Calculated properties

r2SCAN predicts that MgLa2CN in Cmmm (1/1 SL) has a mean interatomic distance between carbon and its 6 nearest neighbouring atoms of 2.605 Å.